{"compound": "CaZrTeO6", "space_group": "P312", "method": "HSE06", "a-axis lattice constant [Å]": 5.357, "lattice constant c [Å]": 4.975}